| compound | case | functional | remark | donor ionization energy (+1/0) [eV] | Ec − ε(0/-1) [eV] | ε(+1/0) − Ev [eV] | acceptor ionization energy (0/-1) [eV] |
|---|---|---|---|---|---|---|---|
| substitutional N at the O site in amorphous InGaZnO4 | O site originally coordinated by Ga (1.89 Å), two Zn (2.07 and 2.15 Å) and In (2.13 Å) | DD-PBE0 | a learned potential made the glass; not checked against measurements, and a related check on crystals missed; a single hole may be bound too weakly; one site in one model | 1.07 | 1.01 | 2.36 | 2.42 |